| crystal | system | method | remark | result |
|---|---|---|---|---|
| initially bare β-Si3N4(10-10), then modified (added HF: 6.8 per nm²) | recoil ejection of SiF2 from the surface, recoil group: whole SiF2, direction: outward normal, Si-N bonds to surface: 2, depth of group's Si below highest atom: 2.26 Å, cell: 1.32 nm², temperature: 0 K | HSE06 on r²SCAN geometries | not checked against measurements | energy cost of removing a neutral SiF2 group with both fragment and surface held rigid 8.08 eV |
| initially clean W(110) with 21.2 F atoms added per nm² | recoil ejection of F from the surface, outermost F atom with 1 F-W bond to the surface, recoil along the outward surface normal, 0.85 nm² cell, 0 K | r2SCAN meta-GGA | this method missed its lab check on differences between elements' cohesive energies | energy cost of removing a neutral fluorine atom with all atomic positions fixed 6.38 eV |
| Si0.5Ge0.5(100)-(2×1), with one H on each dimer atom, then modified (added O: 0.8 per nm²) | recoil ejection of SiO from the surface, kick along the outward normal to the group SiO as a whole with ligands that it shared with its neighbours, which has 3 Si-Ge and 1 O-Si bonds to the surface and whose Si lies 2.83 Å below the highest atom, 1.22 nm² cell at 0 K | RPBE on r²SCAN geometries | not checked against measurements | energy cost of removing a neutral SiO group with both fragment and surface held rigid 5.90 eV |
| monoclinic HfO2(-111), bare before 10.7 nm⁻² of HCl was added | recoil ejection of HCl from the surface, kick to the intact HCl along the outward normal, no covalent anchoring, Cl sitting 2.95 Å lower than the highest atom, cell area 1.31 nm², 0 K | r2SCAN meta-GGA | not checked against measurements | energy cost of removing a neutral HCl group with both fragment and surface held rigid 0.40 eV |
| Ge(100)-(2×1) with SH- and H-capped dimer ends, the SH ends all on one side of the row | recoil ejection of H from the surface, hydrogen at a depth of 0.89 Å from the slab's highest atom, attached through 1 H–Ge bond, recoiling perpendicularly outward, 0 K, 1.28 nm² cell | r²SCAN+rVV10 on r²SCAN geometries | the same calculation in r2SCAN missed its lab check on differences between elements' cohesive energies | energy cost of removing a neutral hydrogen atom with all atomic positions fixed 3.17 eV |
| initially clean Al(100) with 12.6 Cl atoms added per nm² | recoil ejection of AlCl from the surface, kick along the outward normal to the group fragment of 1 Al and 1 Cl as a whole with ligands that it shared with its neighbours, which has 4 Al-Al and 1 Cl-Al bonds to the surface and whose Al lies 3.74 Å below the highest atom, 1.27 nm² cell at 0 K | PBEsol on r²SCAN geometries | the same calculation in r2SCAN missed its lab check on differences between elements' cohesive energies | frozen-atom removal energy (to take neutral fragment of 1 Al and 1 Cl far away with every atom frozen) 3.66 eV |
| m-ZrO2(-111) (bare, then O exchanged for 2 F, 0.8/nm²) | recoil ejection of ZrF from the surface, kick along the outward surface normal applied to ZrF as a unit, bridging ligands included, 5 Zr-O, 1 Zr-F and 1 F-Zr surface bonds, Zr 1.15 Å beneath the topmost atom, 1.33 nm² supercell, T = 0 K | r²SCAN+rVV10 on r²SCAN geometries | not checked against measurements | energy cost of removing a neutral ZrF group with both fragment and surface held rigid 21.27 eV |
| initially clean Ru(0001) with 11.9 O atoms added per nm² | recoil ejection of RuO from the surface, outward kick normal to the surface on all of RuO including shared ligands, 9 Ru-Ru, 2 Ru-O, 2 O-Ru bonds to the surface, Ru 1.20 Å below the highest atom, A = 0.76 nm², T = 0 K | RPBE on r²SCAN geometries | the same calculation in r2SCAN missed its lab check on differences between elements' cohesive energies | energy cost of removing a neutral RuO group with both fragment and surface held rigid 8.32 eV |
| reconstructed amorphous InGaZnO4 with OH | recoil ejection of In from the surface, In bonded to 6 O atoms of the slab and 2.19 Å lower than the highest atom, initial velocity along the outward normal, 1.16 nm² supercell, T = 0 K | r²SCAN+rVV10 on r²SCAN geometries | not checked against measurements; a learned potential made the glass | energy cost of removing a neutral indium atom with all atomic positions fixed 12.69 eV |
| TiN(100) with 3 Cl substituted for each N at 2.8 per nm², from the bare surface | recoil ejection of TiCl from the surface, kick along the outward surface normal applied to TiCl as a unit, bridging ligands included, 1 Ti-N, 3 Ti-Cl and 1 Cl-Ti surface bonds, Ti 0.48 Å beneath the topmost atom, 0.71 nm² supercell, T = 0 K | r²SCAN+rVV10 on r²SCAN geometries | not checked against measurements | energy cost of removing a neutral TiCl group with both fragment and surface held rigid 8.19 eV |
| initially bare Mo(110), then modified (added H: 7.2 per nm²) | recoil ejection of H from the surface, kick along the outward normal to the H atom, which has 3 H-Mo bonds to the surface and is outermost, 0.84 nm² cell at 0 K | PBEsol on r²SCAN geometries | the same calculation in r2SCAN missed its lab check on differences between elements' cohesive energies | energy cost of removing a neutral hydrogen atom with all atomic positions fixed 3.30 eV |
| α-cristobalite SiO2(101), 4.9 nm⁻² F, + 0.6 nm⁻² HF | recoil ejection of SiF(OH) from the surface, recoil group: whole SiF(OH), direction: outward normal, Si-O bonds to surface: 2, depth of group's Si below highest atom: 1.47 Å, cell: 1.63 nm², temperature: 0 K | RPBE on r²SCAN geometries | not checked against measurements | energy cost of removing a neutral SiF(OH) group with both fragment and surface held rigid 9.50 eV |
| fluorinated α-Al2O3(0001), with 15.3 bridging F per nm², then modified (O replaced by 2 F: 4.4 per nm²) | recoil ejection of AlF from the surface, AlF kicked as a unit along the outward surface normal, shared ligands included, bound by 5 Al-F and 1 F-Al bonds, Al 1.17 Å below the topmost atom, 1.37 nm² supercell, T = 0 K | HSE06 on r²SCAN geometries | not checked against measurements | energy cost of removing a neutral AlF group with both fragment and surface held rigid 15.38 eV |
| bare rutile GeO2(110) | recoil ejection of Ge from the surface, Ge bonded to 5 O atoms of the slab and 1.48 Å lower than the highest atom, initial velocity along the outward normal, 1.07 nm² supercell, T = 0 K | HSE06 on r²SCAN geometries | not checked against measurements | energy cost of removing a neutral germanium atom with all atomic positions fixed 15.85 eV |
| fluorinated bixbyite In2O3(111), with 10.1 F per nm² | recoil ejection of F from the surface, kick along the outward normal to the F atom, which has 2 F-In bonds to the surface and lies 0.39 Å below the highest atom, 1.78 nm² cell at 0 K | r²SCAN+rVV10 on r²SCAN geometries | not checked against measurements | energy cost of removing a neutral fluorine atom with all atomic positions fixed 5.37 eV |
| H-terminated Si(111) (one H per surface Si) after addition of 1.7 HF per nm² | recoil ejection of F from the surface, fluorine at a depth of 0.10 Å from the slab's highest atom, attached through 1 F–Si bond, recoiling perpendicularly outward, 0 K, 1.15 nm² cell | r2SCAN meta-GGA | this method missed its lab check on differences between elements' cohesive energies | energy cost of removing a neutral fluorine atom with all atomic positions fixed 6.57 eV |
| initially bare Cu(111), then modified (added S: 13.7 per nm²) | recoil ejection of S from the surface, kick along the outward normal to the S atom, which has 4 S-Cu bonds to the surface and is outermost, 0.66 nm² cell at 0 K | r²SCAN+rVV10 on r²SCAN geometries | the same calculation in r2SCAN missed its lab check on differences between elements' cohesive energies | energy cost of removing a neutral sulfur atom with all atomic positions fixed 6.84 eV |
| bare RuAl(110) | recoil ejection of Ru from the surface, kick along the outward normal to the Ru atom, which has 4 Ru-Ru and 6 Ru-Al bonds to the surface and is outermost, 1.00 nm² cell at 0 K | r²SCAN+rVV10 on r²SCAN geometries | not checked against measurements | energy cost of removing a neutral ruthenium atom with all atomic positions fixed 7.58 eV |
| AlN(10-10):F,H (F on each top Al, H on each top N) | recoil ejection of F from the surface, outermost F atom with 1 F-Al bond to the surface, recoil along the outward surface normal, 0.93 nm² cell, 0 K | PBEsol on r²SCAN geometries | not checked against measurements | energy cost of removing a neutral fluorine atom with all atomic positions fixed 7.36 eV |
| GaN(0001) terminated by OH on 75 % and H2O on 25 % of the top-layer Ga atoms | recoil ejection of H2O from the surface, T = 0 K, supercell area 1.05 nm², outward normal recoil of the whole H2O species, with its O atom 0.52 Å deeper than the topmost atom and 1 O–Ga bond to the surface | RPBE on r²SCAN geometries | not checked against measurements | energy cost of removing a neutral H2O group with both fragment and surface held rigid 1.80 eV |
| amorphous Si2N2O whose surface holds 1.7 NH2, 3.4 OH and 3.4 NH per square nanometre | recoil ejection of H from the surface, outermost H atom with 1 H-N bond to the surface, recoil along the outward surface normal, 1.18 nm² cell, 0 K | r2SCAN meta-GGA | not checked against measurements; a learned potential made the glass | energy cost of removing a neutral hydrogen atom with all atomic positions fixed 5.05 eV |
| bare rutile SnO2(110) | recoil ejection of O from the surface, θ = 25° from the outward normal, φ random over open azimuths, highest atom O with 2 O-Sn surface bonds, 1.29 nm² cell, T = 0 K | r²SCAN+rVV10 on r²SCAN geometries | not checked against measurements; not converged with the k-mesh | energy cost of removing a neutral oxygen atom with all atomic positions fixed 5.60 eV |
| initially bare cubic TaN(100), then modified (added O: 2.6 per nm²) | recoil ejection of O from the surface, outermost O atom with 1 O-Ta bond to the surface, recoil along the outward surface normal, 0.77 nm² cell, 0 K | PBEsol on r²SCAN geometries | not checked against measurements; may be of another electronic state than r2SCAN's | energy cost of removing a neutral oxygen atom with all atomic positions fixed 9.12 eV |
| 4H-SiC(0001) with one H on each top Si atom | recoil ejection of C from the surface, C recoil at polar 25° from the outward normal, random open azimuth, C 2.10 Å below the topmost atom with 4 bonds to surface Si atoms, 0.98 nm² slab cell, 0 K | PBEsol on r²SCAN geometries | not checked against measurements | energy cost of removing a neutral carbon atom with all atomic positions fixed 13.35 eV |
| fluorinated anatase TiO2(001), with 4.7 terminal F per nm² | recoil ejection of O from the surface, O bonded to 3 Ti atoms of the slab and 1.90 Å lower than the highest atom, initial velocity along the outward normal, 1.28 nm² supercell, T = 0 K | r²SCAN+rVV10 on r²SCAN geometries | not checked against measurements | energy cost of removing a neutral oxygen atom with all atomic positions fixed 8.72 eV |
| monolayer MoS2 containing Cl_S substitutional defects at 8.6 nm⁻² | recoil ejection of MoCl from the surface, kick along the outward surface normal applied to MoCl as a unit, bridging ligands included, 3 Mo-S, 2 Mo-Cl and 2 Cl-Mo surface bonds, Mo 1.97 Å beneath the topmost atom, 1.40 nm² supercell, T = 0 K | PBEsol on r²SCAN geometries | not checked against measurements | energy cost of removing a neutral MoCl group with both fragment and surface held rigid 10.57 eV |
| freestanding 1L h-BN | recoil ejection of N from the surface, θ = 50° from the outward normal, φ random over open azimuths, highest atom N with 3 N-B surface bonds, 4.06 nm² cell, T = 0 K | RPBE on r²SCAN geometries | not checked against measurements | energy cost of removing a neutral nitrogen atom with all atomic positions fixed 12.57 eV |